Calculated properties

crystal  system  functional  remark  s contribution to the local spin moment in the PAW sphere [electrons]  atomic p spin population (PAW sphere) [electrons]  d component of the site-projected spin magnetisation (PAW sphere) [electrons]
InGaZnO4 quenched into the amorphous state at 270 K ps⁻¹  In atom (neighbours O at 2.04, 2.13 and 2.26 Å; nearest metal Ga at 3.26 Å; 3.55 Å from the defect) with the most spin in its sphere at an O vacancy holding one H (charge 0; as H on metal; the missing O was bonded to 2 In, 1 Ga and 1 Zn; nearest metals Ga at 1.8 Å, Zn at 1.8 Å, In at 2.3 Å, In at 3.5 Å and In at 3.6 Å)  LAK on r2SCAN geometries  a learned potential made the glass; this form is never the stable one in HSE06  0.156  0.093  0.000